DFT results

clean Ru(0001), C atom (in C3H7Cl2Si; bonded to 2 H, C and Si) of reacted Si(nPr)Cl3 (split into C3H7Cl2Si (on Ru) and Cl (on Ru)), coverage = 0.99/nm2 by RPBE ΔSCF on r2SCAN+rVV10 geometries (remark: not checked against measurements; other products may be lower) → core-level C 1s binding-energy shift (relative to C bonded to 2 H, C and Si in gaseous Si(nPr)Cl3, after adding the adsorbate-free surface's work function) -1.66 eV
a-InGaZnO (In:Ga:Zn = 1:2:1), O atom (bonded to 2 Ga and 1 Zn; 3.08 Å from the defect) at an O vacancy (charge +2; the missing O was bonded to 2 Ga and 1 Zn; nearest metals Zn at 2.2 Å, Ga at 2.3 Å, Ga at 2.3 Å, Ga at 3.0 Å and Ga at 3.2 Å) by DFT (r2SCAN) (remark: not checked against measurements; a learned potential made the glass; without the cell's charged background, about 0.2 eV higher per unit of positive charge; with the core hole its sign may differ) → initial-state O 1s binding-energy shift (relative to its element's mean in the defect-free film) 0.24 eV, initial-state O 1s binding-energy shift (relative to the same atom without the defect) 0.36 eV
aqueous complexation reaction [Bi(H2O)8]³⁺ + C2H4NO2⁻ = [Bi(C2H5NO2)(OH)(H2O)3]²⁺ + 4 H2O, ligand, in any protonation state: glycinate by DLPNO-CCSD(T)/CBS//B3LYP-D4 plus ωB97M-V/SMD solvation with no outer waters (remark: the same calculation in ωB97M-V/SMD missed its lab check; the method's mean absolute error on like measurements is 9.5 log units) → log10 of the binding constant at 25 °C 23.3
P + Re system (two neutral atoms in free space), lowest state found, φ defined by V(r) = (Z_1Z_2e²/4πε_0r)φ(r) by scalar-relativistic r2SCAN (remark: not checked against measurements) → screening function (0.25 Å apart) 0.161, screening function (0.3 Å apart) 0.123, screening function (0.35 Å apart) 0.0961, screening function (0.4 Å apart) 0.0763, screening function (0.45 Å apart) 0.0608, screening function (0.5 Å apart) 0.0486
clean Cu(111), reaction SiH2(NEt2)2 → SiH(NEt2)2* + H* (SiH2(NEt2)2 = bis(diethylamino)silane), 1.48 nm² supercell, gas pressure 10 Pa by transition-state theory on optB88-vdW//r2SCAN+rVV10 (remark: r2SCAN+rVV10 missed its lab check on sticking probabilities; assumes that the H is carried off) → log10 of the net rate per site in s⁻¹, ignoring competing reactions (150 °C) 4.3, log10 of the net rate per site in s⁻¹, ignoring competing reactions (250 °C) 4.2, log10 of the net rate per site in s⁻¹, ignoring competing reactions (350 °C) 4.2, log10 of the net rate per site in s⁻¹, ignoring competing reactions (450 °C) 4.1
gas-phase formation of BCl2CH2CH3 and Al(C2H5)2Cl from BCl3 and Al(C2H5)3 via ligand exchange by ωB97M-V//ωB97X-D3(BJ) (remark: not checked against measurements) → reaction enthalpy at 298 K -126.7 kJ/mol, Gibbs energy of reaction at 100 °C and 1 bar -131.4 kJ/mol, Gibbs energy of reaction at 200 °C and 1 bar -132.8 kJ/mol, Gibbs energy of reaction at 300 °C and 1 bar -134.2 kJ/mol, Gibbs energy of reaction at 400 °C and 1 bar -135.5 kJ/mol
Si(100)-(2×1), with one NH2 and one H on each dimer, and every NH2 on the same side of the row, O atom (in C5H8O2; bonded to H and C; accepting an H bond from N, donating an H bond to O) of reacted acetylacetone (enol) (inserted into a surface Si-Si bond), coverage 0.85 per nm² by r2SCAN ΔSCF on r2SCAN+rVV10 geometries (remark: not checked against measurements; other products may be lower) → core-level O 1s binding-energy shift (relative to O bonded to H and C in gaseous Hacac) -1.50 eV, initial-state part of the O 1s shift (relative to O bonded to H and C in gaseous Hacac) -0.20 eV, final-state (screening) part of the O 1s shift (relative to O bonded to H and C in gaseous Hacac) -1.30 eV
amorphous InGaZnO4 (cooled at 270 K/ps), Ga atom (bonded to 4 O; 2.54 Å from the defect) at interstitial H (charge -1; as H on metal; nearest metals Zn at 1.7 Å, In at 1.8 Å, Ga at 2.5 Å, Zn at 3.3 Å and Zn at 3.3 Å) by HSE06 on r2SCAN geometries (remark: such values missed their lab check; a learned potential made the glass; usually not the lowest form at this charge) → quadrupole coupling C_Q of ⁷¹Ga -17.3 MHz
Os2Al3 [I4/mmm], Cl at an interstitial site by PBEsol + defect scattering theory (remark: not checked against measurements) → residual resistivity in the dilute limit (averaged over directions) 67.5 μΩ cm per at.%
bare TiN(100), C6H6 adsorbed, 1.16 nm² cell, gas at 10 Pa by transition-state theory on rev-vdW-DF2//r2SCAN+rVV10 (remark: not checked against measurements) → log10 of the equilibrium fractional coverage by the intact molecule, ignoring reactions (250 °C) -5.7
tetragonal rutile tin dioxide, O vacancy complexed with H at an interstitial site, global-minimum configuration found for each charge state by DFT (r2SCAN) (remark: the pair may not be bound; not checked against measurements) → relaxation volume (charge +3, Fermi level at the valence band top) 3.7 Å³, relaxation volume (charge +3, Fermi level at the conduction band bottom) 29.4 Å³, slope of the formation energy with tensile biaxial strain in the (001) plane (charge +3, Fermi level at the valence band top) 12 meV/%, slope of the formation energy with tensile strain under uniaxial stress along [100] (charge +3, Fermi level at the valence band top, minimum over orientations) -24 meV/%, slope of the formation energy with tensile strain under uniaxial stress along [100] (charge +3, Fermi level at the valence band top, maximum over orientations) 29 meV/%
zincblende GeSi, Co at an interstitial site by r2SCAN with HSE06 band edges (remark: a lower state may be missing) → highest stable charge 1 e
bixbyite indium oxide, Ni on the In site, In site with O coordination number 6 and average bond distance 2.18 Å, supercell moment 0 μB for charge +1, 1 μB for charge 0 by DD-r2SCAN → mass-weighted displacement ΔQ between the charge states (+1/0) 2.33 amu^½ Å, largest displacement of an atom between the charge states (+1/0) 0.27 Å
Ti(C6H6)2 adsorbed on Al-terminated Al3Ti(110) by r2SCAN+rVV10//rev-vdW-DF2 (remark: the same calculation in rev-vdW-DF2 missed its lab check) → adsorption energy (negative if bound) -0.80 eV, formation energy (against Ti(s), CH4(g) and H2(g)) 13.52 eV
clean Mo(110), thiophene adsorbed, cell footprint 1.12 nm² by r2SCAN+rVV10 → change in the cell's dipole moment on adsorption (positive if its positive end points outward) 0.38 e Å, change in work function on adsorption -0.65 eV, zero-point correction to the adsorption energy -0.07 eV, harmonic entropy of adsorption (250 °C, 1 bar) -184 J/(mol K)
gas-phase dissociative electron attachment e⁻ + 2-C5F8 → CF3CCCF2⁻ + CF3, parent molecule: octafluoro-2-pentyne by PBE0-D3(BJ)//ωB97X-D3(BJ) (remark: not checked against measurements) → thermochemical threshold energy at 0 K 1.17 eV
aqueous conversion of [Co(NO3)(OH)(H2O)4] (octahedral, quartet, ligand bound by 1 O) to [Co(NO3)(OH)(H2O)2] (trigonal bipyramidal, quartet, ligand bound by 2 O), balanced by liquid water; ligand, in any protonation state: nitrate by ωB97M-V/SMD//B3LYP-D4 with no outer waters (remark: not checked against measurements) → standard Gibbs energy change at 25 °C -2.6 kJ/mol
a-SiO2 (4.1 OH/nm²), reaction O-H* + Zr(NMe2)4 → O-Zr(NMe2)3* + HNMe2 (Zr(NMe2)4 = tetrakis(dimethylamido)zirconium) at a full inhibitor layer of acetic acid (bound by AcOH + OH* → C2H3O2* + H2O; 3.4 per nm²), less one molecule per cell,, 1.45 nm² supercell, gas pressure 10 Pa by transition-state theory on optB88-vdW//r2SCAN+rVV10 (remark: not checked against measurements; one patch of a glass that a learned potential made; the slab has a lower form; with estimated vibrations) → Arrhenius activation energy of desorption of the gaseous product (250 °C) 0.84 eV, log10 of the rate constant of desorption of the gaseous product in s⁻¹ (250 °C) 9.3
gas-phase reaction Mo(N(CH3)2)4 + SiH3NHSiH3 → Mo(N(SiH3)2)(N(CH3)2)3 + HN(CH3)2, second reactant: a molecular model of an imide bridge; surface modeled: silicon nitride by PBE0-D3(BJ)//ωB97X-D3(BJ) (remark: not checked against measurements) → activation enthalpy at 298 K (from separated reactants, singlet path) 32.2 kJ/mol
a (101) superlattice of rutile TiO2 and SiO2, 1 and 3 cation planes in turn, stress-free, space group P21, the ideal rutile cell's axes by DFT (LDA) (remark: not checked against measurements; functionals disagree on how polar it is; undoped rutile TiO2 comes out much too soft) → mean polar displacement of Ti along a 0.000 Å, mean polar displacement of Ti along b 0.116 Å, mean polar displacement of Ti along c 0.000 Å
organosilicate glass (SiCOH) with CH3/Si = 1 (Si22C22O33H66 model), one CO2 molecule, guest stationary in the most stable position of one cell, its centre 2.42 Å from the nearest atom of the empty glass, nearest guest–host pair O–H at 2.48 Å by r2SCAN+rVV10 (remark: the glass is a bond-switching model) → Bader charge of the molecule -0.03 e, longest bond length in the molecule 1.171 Å, largest displacement of an atom of the glass 0.66 Å, strain energy of the glass 0.06 eV
YNiC2 [Amm2], structure optimized with r2SCAN, axes chosen so that c > b > a by DFT-PBEsol (remark: the lattice has imaginary phonons at 295 K in one or more functionals) → ballistic conductance per area (across the (001) plane) 0.215 ×10¹⁵ S/m², ballistic conductance per area (across the (100) plane) 0.573 ×10¹⁵ S/m², ballistic conductance per area (across the (010) plane) 0.278 ×10¹⁵ S/m², ballistic conductance per area (across the (110) plane) 0.457 ×10¹⁵ S/m², ballistic conductance per area (across the (101) plane) 0.498 ×10¹⁵ S/m², ballistic conductance per area (across the (011) plane) 0.256 ×10¹⁵ S/m²
4H-SiC(000-1) with single-bilayer steps and hydrogen passivation everywhere but the reaction site, reaction C2H2(g) → C2H2* (addition to dangling bonds; one C atom bonds to each site) at an atom of a step's edge and a top atom bonded to it (bare Si and bare C), cell cross-section 2.62 nm² parallel to the surface by transition-state theory on ωB97M-V//r2SCAN+rVV10 (remark: r2SCAN+rVV10 missed its lab check on barriers) → log10 of the rate of crossing the barrier in s⁻¹ (from the gas at 1 Torr, per free site, 1100 °C) 3.3, log10 of the rate of crossing the barrier in s⁻¹ (from the gas at 1 Torr, per free site, 1350 °C) 3.3, log10 of the rate of crossing the barrier in s⁻¹ (from the gas at 1 Torr, per free site, 1600 °C) 3.3, log10 of the rate constant of crossing the barrier in s⁻¹ (from the adsorbed state, 1100 °C) 10.9
a single Mo adatom on Co(0001) with Cu in a quarter of its top layer by r2SCAN+rVV10 (remark: not checked against measurements; functionals disagree on its spin; the added element's arrangement is assumed) → hopping diffusion barrier in the easiest direction 0.546 eV, barrier for exchange with a surface atom 1.388 eV